a 5-atom W cluster on TiN(111), with a full layer of F in the places of the next N, lowest flat-lying form by r2SCAN+rVV10 (remark: an idealized termination) => smallest W-W separation within the cluster 2.16 Å, shortest distance to a surface F atom 2.24 Å, net Bader charge of the cluster 1.13 e, net spin magnetization of the cluster by Hirshfeld partitioning 0.9 Bohr magnetons, binding energy of the cluster to the surface, relative to the free cluster in the same frozen geometry (positive if bound) 1.59 eV